Cd on W's site in free-standing monolayer 2H-WSe2; hybrid DFT (HSE06) (remark: not checked against measurements); E<sub>f</sub>(q = 0), μ_Cd = μ(hcp Cd), μ_W = μ(bcc W): 4.99 eV
Al (No. 225), 1/2[1-10](111) slip; LDA on r2SCAN geometries (remark: not checked against measurements); unstable SFE with both in-plane and out-of-plane relaxation: 171 mJ/m²
gas-phase dissociative ionization e⁻ + TiCl2(NMe2) → TiCl(NMe2) + Cl⁺ + 2 e⁻; B2GP-PLYP-D3(BJ)//ωB97X-D3(BJ) (remark: not checked against measurements); thermochemical onset at 0 K: 17.85 eV
added molybdenum atom in amorphous SiOₓ at x = 1.5, defect charge 0, energetically preferred site of each cell, arithmetic mean over cells; PBEsol on r2SCAN geometries (remark: not checked against measurements; the glass is a bond-switching model); incorporation energy with respect to bulk Mo: 2.75 eV; solution energy relative to a free Mo atom: -4.37 eV
decomposition of chemisorbed or physisorbed SiCl<sub>3</sub>F to surface-bound SiCl<sub>3</sub> and F on Co/Si-terminated CoSi(100); r2SCAN+rVV10//rev-vdW-DF2 (remark: not checked against measurements; the slab's lower magnetic state isn't used); reaction energy at infinite separation of the adsorbed species: -0.71 eV
dissociation of CF<sub>3</sub>O into COF<sub>2</sub> and F in the gas phase, parent molecule: trifluoromethoxy radical; PBE0-D3(BJ)//ωB97X-D3(BJ) (remark: not checked against measurements); bond cleavage energy at 0 K: 1.13 eV
bulk ZnF2 (P42/mnm), etch reaction ZnF2(s) + 2 HI(g) → ZnI2(g) + 2 HF(g); HSE06-D3(BJ)//r2SCAN+rVV10 (remark: only r2SCAN+rVV10 has a lab check's verdict); overall reaction energy per atom removed: 0.53 eV
gas-phase reaction RuCp(dmpd) + NH3 → Ru(dmpd)(NH2) + CpH, dmpd: 2,4-dimethylpentadienyl; ωB97M-V//PBE0-D3(BJ) (remark: not checked against measurements); ΔH<sub>rxn</sub> at 298 K: 244.4 kJ/mol; reaction free energy at 298 K and 1 bar: 233 kJ/mol; reaction free energy at 500 K and 1 bar: 225 kJ/mol; reaction free energy at 700 K and 1 bar: 217 kJ/mol
decomposition of surface-bound N<sub>2</sub>O to surface-bound N<sub>2</sub> and oxygen adatom on Rh(111); harmonic transition-state theory on RPBE//rev-vdW-DF2 (remark: the reactant is unbound in this method, so this means little); lg(k<sub>fwd</sub>/s⁻¹) at 200 °C: 12.1; lg(k<sub>fwd</sub>/s⁻¹) at 300 °C: 12.4; lg(k<sub>fwd</sub>/s⁻¹) at 400 °C: 12.6
neutral Si atom interacting with a neutral As atom in vacuum, lowest-energy state found, with respect to the isolated atoms; scalar-relativistic MP2 (remark: not checked against measurements); interatomic potential at 1.8 Å: -1.897 eV; interatomic potential at 2 Å: -3.071 eV
one Ti atom on free-standing monolayer h-BN with a four-atom hole (one B and its three neighbours); RPBE on r2SCAN+rVV10 geometries (remark: not checked against measurements; the top is a crossing of two electronic states; leaving the opening costs more; this method shows no barrier at that structure); cross-layer diffusion barrier starting at the landing site: -0.07 eV
amorphous Al2Y, melt-quenched; r2SCAN on PBEsol geometries (remark: a learned potential made the glass); N(E<sub>F</sub>): 0.52 states/(eV atom); energy above the Fd-3m crystal: 0.258 eV/atom
gaseous Hf(NO3)4, from the crystal with space group P21/c, 4 formula units per primitive cell, hypothetical packing copied from the Ti analogue; rev-vdW-DF2; dipole moment magnitude: 0.00 D; lowest normal-mode frequency (harmonic): 46 cm⁻¹; mean Hf-O bond length: 2.189 Å
unmodified copper (111), ordered monolayer of the thiol C11H22S (R-SH → RS* + ½ H2, R = undec-10-enyl), coverage 4.55 molecules nm⁻², 1 per surface cell; rev-vdW-DF2 (remark: this kind of calculation missed its lab check; without the metal adatoms that real thiolates bind); monolayer height, measured from the uncoated surface's highest atom to the molecules' highest atom with H omitted: 13.2 Å
CN on Al<sub>3</sub>Sc(111) with mixed Al/Sc termination, surface cell area 1.16 nm²; r2SCAN+rVV10//rev-vdW-DF2 (remark: not checked against measurements; lies above a mixture of thinner and denser layers in rev-vdW-DF2); mean formation energy per adsorbate at 3.4 per nm², referenced to CH<sub>4</sub>(g), NH<sub>3</sub>(g) and H<sub>2</sub>(g): 2.39 eV
B<sub>2</sub>H<sub>6</sub> adsorbate on dimerized Si<sub>0.5</sub>Ge<sub>0.5</sub>(100), 2×1 reconstruction, every dimer atom carrying exactly one H, not dissociated, surface concentration 0.82E14 cm-2; ωB97M-V//r2SCAN+rVV10 (remark: not checked against measurements; one random arrangement of the alloy); electronic adsorption energy ΔE<sub>ads</sub>, exothermic negative: -0.27 eV
Me2AlCl on H-terminated Ge(110) (one H per top-layer Ge atom), not dissociated, surface concentration 0.74E14 cm-2; r2SCAN+rVV10; min. d(Al–H), adsorbate Al to surface H: 2.00 Å; largest Al-Cl bond length change, adsorbed minus free molecule: 0.028 Å; largest Al-C bond length change, adsorbed minus free molecule: 0.012 Å
hydrogenated amorphous silicon carbonitride (SiCN:H) with 21% H (modelled as Si46N32C26H28), reaction Si-N + H2O → Si-OH + H-N of one molecule with one Si-N bond, at one 1.79 Å bond picked as typical, with the attacked Si bonded to 3 N and 1 C, and the leaving N to 3 Si at angles of 116° and 120° to the bond; rev-vdW-DF2 on r2SCAN+rVV10 geometries (remark: the same calculation in r2SCAN+rVV10 missed its lab check on reaction energies; the glass is a bond-switching model; this glass's gap and easiest reactions may be those of defects; the attacked bond doesn't fully break); ΔE<sub>r</sub> with respect to the isolated gas molecule and the empty glass host (exothermic if < 0): 0.51 eV
Ru(0001) (clean surface), C atom (in CH3; bonded to 3 H, and to 3 Ru of the surface) of reacted SiMe3(NHSiMe3) (split into C5H16NSi2 (on Ru) and CH3 (on Ru)), θ = 0.99 nm⁻²; RPBE ΔSCF on r2SCAN+rVV10 geometries (remark: its lab check passed, but had no case like this; other products may be lower); Fermi-referenced C 1s XPS binding energy calibrated to a single measured peak: 284.58 eV
SiCl<sub>2</sub>(NCO) → SiCl<sub>2</sub> + NCO (gas phase); r2SCAN-D4//ωB97X-D3(BJ) (remark: not checked against measurements); bond cleavage energy at 0 K: 3.36 eV
monolayer MoS<sub>2</sub> with an adsorbed Ir_3 cluster, without surface reaction; rev-vdW-DF2 (remark: the same calculation in r2SCAN+rVV10 missed its lab check; rests on an intact structure that is metastable against reacting with the surface); energy of the heaped or upright form less the flat-lying form: -0.22 eV
molybdenum at the coincidence interface joining Ru(0001) to β-Si<sub>3</sub>N<sub>4</sub>(0001), 1.58 nm² of interface per solute atom, surface cell ratio 25:3, relative rotation 30°, residual Si<sub>3</sub>N<sub>4</sub> strain 2.6% / 2.6%; RPBE (remark: the same calculation in r2SCAN missed its lab check; an idealized interface, with no sites tried inside the Si3N4); Rice-Wang change in work of separation per solute atom, solute on the Ru fracture surface (negative if embrittling): 0.07 eV
a 5-atom Pd cluster on bare tetragonal W2N(001), of the β-Mo2N type, lowest form found, unreacted with the surface; r2SCAN+rVV10 (remark: this method missed its lab check; the slab's magnetism may be an artefact; the surface is metastable, as it has a lower form); average adatom–adatom binding energy per atom of the cluster, isolated-adatom reference (positive = attractive): 0.01 eV; E<sub>bind</sub> per atom, free-atom reference (positive = stable): 4.82 eV
anatase TiO<sub>2</sub> (No. 141), complex formed by a Ti-site vacancy and an O-site vacancy (VTi–VO), charge -1, spin 1/2, about Cs symmetry, nucleus: O with 2 Ti at 1.98 Å, with the most spin; hybrid DFT (HSE06) (remark: this charge is never the stable one); ¹⁷O A-tensor eigenvalue of smallest magnitude: 82.4 MHz; principal component of A(¹⁷O) with the second-largest magnitude: 84.3 MHz; oxygen-17 hyperfine interaction tensor eigenvalue farthest from zero: -305 MHz; core contribution to the ¹⁷O Fermi contact term: 112 MHz
C (Fd-3m), Mn migration by the interstitial mechanism, path: the lowest for long-range travel, charge 0; DFT (r2SCAN) (remark: a change of spin could lower the barrier; this method missed its lab check); lowest principal component of the activation elastic dipole tensor, transition state minus the orientation average of the ground state (positive if the crystal expands): -28.7 eV; intermediate principal value of the saddle-point elastic dipole tensor relative to the orientation-averaged ground state (positive = expansive): 21.1 eV; largest principal value of the saddle-point elastic dipole tensor relative to the orientationally averaged ground-state dipole tensor (positive for lattice expansion): 21.1 eV
wurtzite AlN with Be on 18.8% of the cation sites and compensating vacancies on 6.25% of the N sites, stress-free, one quasi-random Al39Be9N45 cell; DFT (PBEsol); clamped static relative permittivity perpendicular to the c axis: 8.20; clamped static relative permittivity along the c axis: 9.74
interstitial hydrogen near the interface between amorphous Al<sub>2</sub>O<sub>3</sub> and the underlying amorphous SiO<sub>2</sub>, amorphous Al<sub>2</sub>O<sub>3</sub> layer, 4.9 Å away from interface 2, bonded to 1 oxygen when the charge is +1 and to 2 aluminum when it is -1; hybrid DFT (HSE06) (remark: one site in one model; a metastable level; the H stays a proton, with its electrons on the stack's own atoms; this method missed its lab check); E(+1/0) − E<sub>V</sub>, with E<sub>V</sub> of amorphous Al<sub>2</sub>O<sub>3</sub>: 5.33 eV; trap depth below the conduction band of amorphous Al<sub>2</sub>O<sub>3</sub>, +1/0 transition: 0.11 eV; E(+1/0) − E<sub>V</sub>, with E<sub>V</sub> of amorphous SiO<sub>2</sub>: 5.82 eV; trap depth below the conduction band of amorphous SiO<sub>2</sub>, +1/0 transition: 1.66 eV
H_i near the SiO<sub>2</sub>/Si-strained Si<sub>0.75</sub>Ge<sub>0.25</sub>(001) interface, depth 0.9 Å in Si<sub>0.75</sub>Ge<sub>0.25</sub> (interface 2), 2-fold Si coordination for q = +1, 1-fold for q = -1; hybrid DFT (HSE06) (remark: one site in one model; this method missed its lab check); defect transition level (+1/-1) above E<sub>V</sub> of Si<sub>0.75</sub>Ge<sub>0.25</sub>: 0.59 eV; E<sub>c</sub> − E(+1/-1), Si<sub>0.75</sub>Ge<sub>0.25</sub>: 0.32 eV; E(+1/-1) − E<sub>V</sub>, with E<sub>V</sub> of amorphous SiO<sub>2</sub>: 4.98 eV; trap depth below the conduction band of amorphous SiO<sub>2</sub>, +1/-1 transition: 2.49 eV
first transition state in the aqueous cleavage of the Si-Si bond of SiH2(OH)-SiH2SiH3 (a cluster model of silicon) by HF, 3 further explicit waters, etchant at 1 mol/L, associative path; at this point: Si-F forms and H transfer; B3LYP-D4/C-PCM; Si–Si_LG distance (LG: leaving group): 2.344 Å; abs(ν<sub>imag</sub>): 167 cm⁻¹; incipient Si–F bond length: 2.163 Å; ∠(incoming group···central atom–leaving group): 84 degrees
wurtzite GaN with Gd on 16.7% of the cation sites, (0001) film at -2% biaxial strain, one quasi-random Ga40Gd8N48 cell; DFT (r2SCAN) (remark: not checked against measurements); unit-cell edge length a: 3.232 Å; lattice constant c: 5.360 Å
Nb (No. 229), substrate-free layer, 0.48 nm thick, parallel to the (111) plane, 5 monolayers; PBEsol on rescaled r2SCAN geometries (remark: this method missed its lab check on elements' work functions); electron work function: 3.77 eV
amorphous indium zinc oxide with an atomic In:Zn ratio of 1:1, interstitial H (charge 0; as H on metal; nearest metals Zn at 1.7 Å, In at 2.1 Å, In at 2.4 Å, In at 3.0 Å and In at 3.3 Å); DFT (r2SCAN) (remark: not checked against measurements; a learned potential made the glass; the structure isn't a minimum in HSE06; this form is never the stable one in HSE06); RMS field spread σ<sub>B</sub> of the whole In, Ga and H EPR hyperfine pattern about its center of gravity: 20.0 mT; standard deviation of the full EPR spectrum due to In, Ga and H hyperfine splittings excluding the largest-contributing nucleus: 14.6 mT; spin participation ratio (as a fraction of a cell of about 160 atoms): 0.053